Calculations on MgZnO₂ (Pmc2₁) with 3.12% In on the Mg site, 6.6×10²⁰ In atoms/cm³ (ordered alloy, periodic array of neutral dopants, at the undoped r2SCAN lattice, no spin-orbit coupling) with TASK on r2SCAN geometries (remark: not checked against measurements) yield a shift of the lowest split CBM level upon doping of -0.267 eV, a spectral weight of the lowest level of the split conduction band edge of 90 %, a shift of the second-lowest split CBM level upon doping of 1.203 eV and a spectral weight of the second-lowest level of the split conduction band edge of 9 %.
With LAK on r2SCAN+rVV10 geometries, we obtain for substitutionally doped 2H-MoS₂ (P63/mmc, Cl on S, site fraction 6.25%, N_Cl = 2.3×10²¹ cm⁻³) (bulk layered crystal, periodic array of neutral dopants, at the undoped r2SCAN+rVV10 lattice, site symmetry 3m, no spin-orbit coupling) (remark: not checked against measurements; another form is close in energy, and other methods may prefer it; its carriers are neither clearly free nor bound; the conduction band edge is ill-defined) a majority-spin energy shift due to doping of the lowest-lying state of the split conduction band bottom of -0.685 eV, a spectral weight of the lowest sublevel of the split conduction band edge (majority spin) of 14 %, a doping-induced conduction band edge shift ΔE_c for the second split level from the bottom (majority spin) of -0.212 eV, a majority-spin spectral weight of the second-lowest split conduction-band-edge level of 38 %, an energy shift with doping of the third-lowest level split from the conduction band edge (majority spin) of -0.160 eV and a spectral weight of the third-lowest component of the split conduction band edge, spin majority of 17 %.
With TASK on r2SCAN geometries, we obtain for the P6₃mc phase of AlN with 1.39% of its nitrogen atoms replaced by selenium (6.7×10²⁰ cm⁻³) (periodic array of neutral dopants, at the undoped r2SCAN lattice, site symmetry m, no spin-orbit coupling) (remark: not checked against measurements) a majority-spin energy shift due to doping of the lowest-lying state of the split conduction band bottom of -1.624 eV, a spectral weight of the lowest sublevel of the split conduction band edge (majority spin) of 8 %, a doping-induced conduction band edge shift ΔE_c for the second split level from the bottom (majority spin) of 0.070 eV and a majority-spin spectral weight of the second-lowest split conduction-band-edge level of 86 %.
Calculations on 2H-MoSe₂ (space group P63/mmc) with Si replacing 2.08% of the Se atoms (6.7×10²⁰ cm⁻³) (bulk layered crystal, periodic array of neutral dopants, at the undoped r2SCAN+rVV10 lattice, no spin-orbit coupling) with TASK on r2SCAN+rVV10 geometries (remark: not checked against measurements) yield a shift of the lowest split CBM level upon doping of -0.067 eV, a spectral weight of the lowest level of the split conduction band edge of 31 %, a shift of the second-lowest split CBM level upon doping of 0.036 eV, a spectral weight of the second-lowest level of the split conduction band edge of 55 %, a doping-induced conduction band edge shift ΔE_c for the third split level from the bottom of 0.149 eV and a third-lowest split CB-edge level spectral weight of 8 %.
Calculations on carbon-doped AlAs (F-43m) with a dopant concentration of 3.4×10²⁰ atoms/cm³ (1.56% of the arsenic replaced) (periodic array of neutral dopants, at the undoped r2SCAN lattice, no spin-orbit coupling) with LAK on r2SCAN geometries (remark: not checked against measurements) yield a shift of the lowest split CBM level upon doping of 0.005 eV, a spectral weight of the lowest level of the split conduction band edge of 66 %, a shift of the second-lowest split CBM level upon doping of 0.053 eV and a spectral weight of the second-lowest level of the split conduction band edge of 33 %.
With DFT-r2SCAN, we obtain for Zn₂SnO₄ (P₄₁₂₂) with 12.5% Sb substitution for Zn (3.1×10²¹ cm⁻³) (periodic array of neutral dopants, site beside 4 O, at the undoped r2SCAN lattice, site symmetry 2, no spin-orbit coupling) (remark: not checked against measurements; its carriers are neither clearly free nor bound; the conduction band edge is ill-defined) a shift of the lowest split CBM level upon doping of -1.920 eV, a spectral weight of the lowest level of the split conduction band edge of 35 %, a shift of the second-lowest split CBM level upon doping of 0.740 eV and a spectral weight of the second-lowest level of the split conduction band edge of 50 %.
Calculations on hexagonal SiC (4H, P6₃mc) with 3.0×10²¹ Se atoms/cm³ occupying 6.25% of the Si positions (periodic array of neutral dopants, site beside 4 C (quasi-cubic), at the undoped r2SCAN lattice, site symmetry m, no spin-orbit coupling) with DFT-r2SCAN (remark: not checked against measurements; another form is close in energy, and other methods may prefer it; the conduction band edge is ill-defined) yield a shift of the lowest split CBM level upon doping of -0.310 eV, a spectral weight of the lowest level of the split conduction band edge of 41 %, a shift of the second-lowest split CBM level upon doping of -0.007 eV, a spectral weight of the second-lowest level of the split conduction band edge of 25 %, a doping-induced conduction band edge shift ΔE_c for the third split level from the bottom of 0.178 eV and a third-lowest split CB-edge level spectral weight of 14 %.